Q: What does DFT-r2SCAN give for orthorhombic TaTi7Ru6Cu2 in Pmmm (middle dopant–dopant configuration)?
A: The d_min(Ta–Ta) is 4.338 Å.

Task: estimate the DFT-r2SCAN result for monoclinic Ti9Ta2Pd16 in Cm (dopants on nearby sites).
Answer: d_min(Ta–Ta) 2.668 Å